Computed values

Q: What does LAK give for a neutral Ta-on-Sn antisite in Ta6SnPb (Pm-3) (32-atom cell, from the pure elements) (remark: doubtful: it includes the strain energy of another functional's geometry)?
A: The formation energy is -0.6 eV.